Calculated properties

formula; symmetry; case; theory; remark; result; experiment
rhombohedral Li2TaSbO6; R3, No. 146; -; MACE-MPA-0 (machine-learned potential); -; "VRH shear modulus G 92.89 GPa; polycrystalline Young's modulus (Hill) 222.7 GPa; elastic stiffness c11 227.4 GPa; elastic stiffness c12 39.40 GPa; elastic stiffness c13 83.07 GPa; elastic stiffness c33 253.6 GPa"; -
rhombohedral ordered K0.5Li0.5Ta0.75Nb0.25O3; R3, No. 146; -; SevenNet-0 (machine-learned potential); -; lowest zone-centre optic mode frequency (negative when imaginary) 27.31 cm^-1; -
CuAu-ordered GaSb0.5As0.5; P-4m2, No. 115; -; DFT (r2SCAN); -; K0 61 GPa; -
orthorhombic KBiZr2O6; Pmm2, No. 25; pressurized to 5 GPa; DFT (PBE); -; "longest O–neighbour distance in the first coordination sphere 2.370 Å; volumetric strain -3.803 %"; -
Ga2InN3; R3; -0.8% uniaxial strain along [0001]; mBJ; -; directionally averaged hole effective mass (harmonic mean) 0.544 m0; -
Co2NiGe6; P-3m1; -; DFT (PBE); doubtful: it includes the strain energy of another functional's geometry; formation energy from the elements -0.1 eV atom⁻¹; -
monoclinic Pt3PdGe2Si2; Pm, No. 6; -; PET-MAD-S 1.6 (machine-learned potential); without LO-TO splitting; highest phonon wavenumber at q = 0 (without LO–TO splitting) 355 cm^-1; -
rutile HfO2; P42/mnm; +3% uniaxial strain along [110]; DFT (PBEsol); -; "a-axis length 4.907 Å; unit cell dimension c 3.180 Å; ρ 9.131 g cm⁻³; mean NN distance 2.086 Å; shortest Hf–neighbor distance in the first coordination shell 2.075 Å; longest Hf–neighbour distance in the first coordination sphere 2.143 Å"; unstrained HfO2 (phase not stated): density = 10.1 g/cm³